{"formula": "(010)-oriented La3LuO6 surface", "sg": "Cm, #8", "case": "5.8 Å thick film", "xc": "PBE", "remark": "doubtful: it includes the strain energy of another functional's geometry", "surface energy σ [J m-2]": 1.00}
{"formula": "S3Se3Sn2Ta", "sg": "Cm, #8", "case": "isolated sheet, 1 monolayer", "xc": "LDA", "average DOS within approximately ±0.2 eV of the Fermi level [states/eV per atom]": 0.198}
{"formula": "Al2AsIn2P3", "sg": "R3m, #160", "xc": "PBE", "a [Å]": 4.091, "unit cell dimension c [Å]": 40.02}
{"formula": "Bi3Ge2ScSe4Te4", "sg": "Pmm2, #25", "xc": "PBE", "V/N [Å3/atom]": 31.2}
{"formula": "Pd2Si", "sg": "P31m, #157", "case": "aluminum on the silicon site (Al(Si)) (site 2 of 2), 1-in-9 replacement", "xc": "PBE", "a [Å]": 6.523, "unit cell dimension c [Å]": 3.553, "average of the 9 shortest interatomic distances from the doping site [Å]": 2.540, "lattice volume change on a per-atom basis [%]": 0.620}
{"formula": "CdLi2O4Si", "sg": "C2/m, #12", "case": "(001) biaxial strain ε∥ = -2.4%, ordered-cell indexing", "xc": "HSE06@PBE", "theoretical largest gap near EF [eV]": 3.855, "theoretical electronic gap between occupied and empty levels [eV]": 3.855}
{"formula": "MoW", "sg": "Imma, #74", "xc": "PBE", "a [Å]": 3.169, "unit-cell parameter b [Å]": 4.486, "unit cell dimension c [Å]": 8.978, "mass density [g/cc]": 14.56, "average distance from each atom to its closest neighbor [Å]": 2.746, "minimum interatomic distance [Å]": 2.746}
{"formula": "Cs2F2GaH4Li", "sg": "C2/m, #12", "xc": "PBEsol", "average electronic part of the relative permittivity": 3.202, "isotropically averaged refractive index n(λ → ∞)": 1.789}
{"formula": "GaInSe2", "sg": "P-6m2, #187", "case": "mercury on the indium site (Hg(In)), 1-in-8 replacement", "xc": "optB88-vdW", "remark": "doubtful: the moment doesn't fit the electron count, so bands are partly filled on this k-mesh", "net spin magnetic moment per cell [μ_B]": 0.556, "largest local spin magnetic moment μ_spin [μ_B]": 0.026}
{"formula": "(110)-oriented CaF2-type CoSi2 surface", "case": "9.4 Å thick film", "xc": "rSCAN", "theoretical VBM–CBM gap [eV]": 0.00}
{"formula": "(11-20)-oriented GaInN4Y2 surface", "sg": "R-3m, #166", "case": "8.4 Å thick film", "xc": "revPBE", "remark": "doubtful: it includes the strain energy of another functional's geometry", "surface energy σ [J m-2]": 1.63}
{"formula": "AsNb4P3", "sg": "Cc, #9", "case": "selenium on the phosphorus site (Se(P)) (site 2 of 3), 1-in-12 replacement", "xc": "PBEsol", "remark": "doubtful: it includes the strain energy of another functional's geometry", "substitution energy [eV]": 0.47}
{"formula": "SnSi2Ge3", "sg": "P3m1", "xc": "LDA", "average DOS within approximately ±0.4 eV of the Fermi level [states/eV per atom]": 0.068}
{"formula": "Co4Mn2MoP4W", "sg": "Pm, #6", "xc": "r2SCAN", "average DOS within approximately ±0.4 eV of the Fermi level [states/eV per atom]": 0.475, "spin polarisation of the electronic states near the Fermi level [%]": -2.38, "largest local spin magnetic moment μ_spin [μ_B]": 3.238}
{"formula": "(110)-oriented Ca3CdO4 surface", "sg": "P4/mmm, #123", "case": "9.5 Å thick film", "xc": "PBE", "remark": "doubtful: it includes the strain energy of another functional's geometry", "surface energy σ [J m-2]": 0.69}
{"formula": "2H-CSi", "xc": "LDA", "theoretical largest gap near EF [eV]": 2.186, "theoretical electronic gap between occupied and empty levels [eV]": 2.186, "experiment": "band gap = 3.3 eV (2H)"}